Calculated properties

* ZrTiSi2 (Pmn21): vdW-DF-C09 formation energy -0.91 eV per atom
* Al3CuPt (I4mm, no. 107): PET-OMat-S (machine-learned potential) elastic constant C11 179.6 GPa, elastic constant C12 88.33 GPa, elastic constant C13 106.1 GPa, elastic constant C33 157.6 GPa, elastic constant C44 -3.21 GPa